r²SCAN+rVV10 run on monoclinic Zr₂CeNa₃Te₆ (C2/m) finished: closest Zr–Te contact distance = 2.94 Å, closest Na–Te contact distance = 3.07 Å, closest Ce–Te contact distance = 3.14 Å
r²SCAN with spin–orbit coupling run on alpha-bismuth stannate (Cc) finished: r2SCAN gap with SOC = 2.70 eV [expt.: Bi2Sn2O7 (phase not stated): optical gap 2.75 eV (Tauc plot, hydrothermal powder, UV-vis diffuse reflectance)]
r²SCAN run on orthorhombic Ru₆ScY₅ (Immm) finished: L* value = 71, colour parameter a* = -1, b* (CIELAB color) = 8, colour coordinate C* (CIELAB) = 8
r²SCAN run on SnSi23 (Pm-3n) finished: distance between nearest silicon atoms = 2.36 Å, closest Sn–Si contact distance = 3.23 Å
r²SCAN run on MgZnAl4 (Pmmm) finished: Zn 3d projected DOS at the Fermi level (states/eV per Zn atom) = 0.015, Al 3p projected DOS at the Fermi level (states/eV per Al atom) = 0.32
r²SCAN with spin–orbit coupling run on triclinic C₇H₄O₂ClF (P1̄) finished: spin splitting of the valence band = 0.00 meV, valence-band spin-splitting strength αv = 0.00 eV Å, SOC-induced conduction-band spin splitting = 0.00 meV, CB spin-splitting coefficient α = 0.00 eV Å
r²SCAN+rVV10 run on monoclinic PaCsOS₂ (P2₁/m) finished: conduction-band effective mass along b = 17 m_0, electron m* at 6° relative to the c axis = 31 m_0
r²SCAN run on tetragonal Al₄InAu₃Ba₂ (P4̄m2) finished: bulk elastic modulus = 69 GPa
r²SCAN run on orthorhombic Ga₄PdRhSc₂ (Amm2) finished: L* value = 75, colour parameter a* = 5, b* (CIELAB color) = 1, colour coordinate C* (CIELAB) = 5
r²SCAN+rVV10 run on tetragonal CoSrSi (P4/nmm) finished: bulk elastic modulus = 44 GPa
r²SCAN run on SmRu2P2 (I4/mmm) finished: n(Sm 5d) per atom summed over filled states = 2.2, samarium 5d band centre (filled states only, Fermi level at zero) = -3.30 eV, n(Ru 4d) per atom summed over filled states = 7.4, ruthenium 4d band centre (filled states only, Fermi level at zero) = -3.26 eV, n(P 3p) per atom summed over filled states = 3.3, phosphorus 3p band centre (filled states only, Fermi level at zero) = -5.39 eV
r²SCAN+rVV10 run on monoclinic AuBiCaSe₃ (P2₁/m) finished: volume-specific absorption cross-section σ_abs/V of a small sphere in H₂O (400–700 nm) = 5.9 μm²/μm³, volume-specific absorption cross-section σ_abs/V of a small sphere in H₂O (700–1350 nm) = 3.1 μm²/μm³